Hf3ZrTi2N6 [P-1], neutral Ti vacancy, 24-atom cell by r2SCAN meta-GGA -> mean outward shift of the defect site's first shell of neighbours 0.104 Å, largest shift of a host atom 0.118 Å
MgAu2PbSn2 [R3m], Cd replacing Pb, 1 in 4 by DFT (PBEsol) -> density of states within about 0.4 eV of the Fermi level 0.387 states/eV per atom
LiGdSe2 [R-3m], (11-20) surface, 6.1 Å film by DFT (PBEsol) -> surface energy 0.9 J/m2
Heusler Co2FeSi, (110) surface, 5.9 Å film by DFT (PBEsol) -> surface energy 2.3 J/m2
Al2CS [R3m], (11-20) surface, 10.4 Å film by PBEsol+D3(BJ) (remark: doubtful: it includes the strain energy of another functional's geometry) -> surface energy 1.6 J/m2
WN [P63mc], (10-10) surface, 7.5 Å film by AM05 (remark: doubtful: the cells may differ in a second way, such as a distortion that only some of them made, so their differences needn't come from the stated change) -> density of states within about 0.4 eV of the Fermi level 0.581 states/eV per atom
Ca2SnP2Cl2 [Pm], Si substituting for P (site 2 of 4), 12.5% Si by DFT (PBEsol) -> lattice constant a 7.407 Å, lattice constant b 3.976 Å, lattice constant c 12.44 Å, mean distance from the doped site to its nearest neighbour 2.437 Å, change in volume per atom 0.878 %
Zr2Nb3CN4 [Cm] by r2SCAN meta-GGA -> density of states within about 0.4 eV of the Fermi level 0.336 states/eV per atom
Ti4GeSi7 [C2], neutral Ti vacancy (site 3 of 3), 24-atom cell by DFT (PBE) -> density of states within about 0.4 eV of the Fermi level 0.447 states/eV per atom
3R-niobium disulphide [R3m] by DFT-LDA -> density of states within about 0.2 eV of the Fermi level 0.858 states/eV per atom, mean Fermi velocity 2.546 10⁵ m/s
Co2Ni2GeSi3 [Pm] by r2SCAN meta-GGA (remark: doubtful: it includes the strain energy of another functional's geometry) -> energy of mixing from Ni4GeSi3 and Co4GeSi3 in the Pm structure -8.723 meV/atom
Pt3Ag2 [C2/m], (001) surface, 13.5 Å film by r2SCAN meta-GGA -> mean distance to the nearest neighbour 2.744 Å, distance between the film's outermost nuclei 12.74 Å, shortest distance between two atoms 2.706 Å
Ir3Pt [P6_3/mmc] by DFT (PBEsol) -> formation energy 0.2 eV/atom
defect stannite zinc gallium sulfide, (101) surface, 14.0 Å film by DFT (PBEsol) -> electron affinity 4.4 eV
β-molybdenum(IV) telluride by PBE+D3(BJ) -> density of states within about 0.4 eV of the Fermi level 0.365 states/eV per atom
Cu4BiP3S4 [Pm] by DFT (PBEsol) -> formation energy -0.2 eV/atom
In2Ga2PSb2As [P1] by DFT (PBE) -> mean distance from Sb to its 4 nearest neighbours 2.765 Å
CdZnS2 [P3m1], neutral Cd vacancy (site 4 of 4), 48-atom cell by SCAN (remark: doubtful: the moment doesn't fit the electron count, so bands are partly filled on this k-mesh) -> theoretical widest gap near the Fermi level 1.285 eV, theoretical gap between filled and empty levels 0.000 eV
WSi3C4 [P3m1], (11-20) surface, 7.8 Å film by PET-MAD-S 1.6 (machine-learned potential) -> surface energy 2.6 J/m2
Ba2SrSi6 [C2/m] by MACE-MPA-0 (machine-learned potential) -> lowest optical phonon at the zone centre (negative if imaginary) 68.84 cm⁻¹
TaNb2CN2 [Imm2] by DFT (PBE) -> bulk modulus 291 GPa
TiGe2O6 [C2], (001) surface, 5.8 Å film by PBEsol+U -> theoretical smallest direct gap 2.498 eV
BaCaTi2O6 [P4/mmm] by DFT (PBEsol) -> volume 12 Å³/atom
TiNbGe4 [F222] by r2SCAN meta-GGA -> density of states within about 0.4 eV of the Fermi level 0.329 states/eV per atom